Task: estimate the RPBE ΔSCF on r2SCAN+rVV10 geometries result for a surface Al atom (bonded to 6 Ni and 2 Al, and to O of the adsorbate; 0.2 Å above the adsorbate-free surface's top heavy atom; one of 2 alike) beside intact adsorbed Ti(OMe)4 on bare NiAl(110) surface (surface coverage 1.08 nm⁻²) (remark: its lab check passed, but had no case like this; its calibration, in a metal, may not carry over).
Answer: Al 2p3/2 binding energy (referenced to the Fermi level, calibrated to one measured line) 72.91 eV

Q: What does HSE06 give for N_O in β-gallia (3-coordinate O site, mean O–Ga bond length 1.87 Å, spin-only moments 1 μB (charge 0) and 0 μB (charge -1), charge -1 in a higher-lying local minimum) (remark: such energies were too low in their lab check)?
A: The E_em for electron capture at q = 0 (vertical, if radiative) is 0.13 eV and the optical ionization energy (vertical) for electron detrapping from charge -1 is 2.33 eV.

Q: What does RPBE//rev-vdW-DF2 give for the decomposition of surface-bound AlBr3 to surface-bound AlBr2 and bromine adatom on Mo(111) (remark: this method puts whole depositions too far uphill)?
A: The ΔE of reaction with adsorbates at infinite separation is -0.36 eV.

Q: What does r2SCAN give for a Zn atom (bonded to 4 O; 2.48 Å from the defect) at an O vacancy holding two H (charge +2; as one H on metal and a hydroxyl; the missing O was bonded to 2 Ga and 1 Zn; nearest metals Ga at 1.8 Å, Ga at 1.9 Å, Zn at 2.3 Å, Zn at 2.7 Å and Zn at 3.6 Å) in gallium zinc oxide (amorphous, 1 Ga per 2 Zn) (remark: such values missed their lab check; a learned potential made the glass; the sign means little, as η is near 1)?
A: The zinc-67 quadrupolar coupling C_Q is -19.2 MHz and the quadrupolar asymmetry parameter η_Q is 0.95.